compound	symmetry	method	remark	ΔH_mix relative to SnSSe (Pmc21) and SnSTe (Pmc21) [meV/atom]
Sn4S4TeSe3	Pm	HSE06+D3(BJ)	doubtful: it includes the strain energy of another functional's geometry	9.401
S4SeSn4Te3	Pm	DFT-LDA	doubtful: it includes the strain energy of another functional's geometry	7.652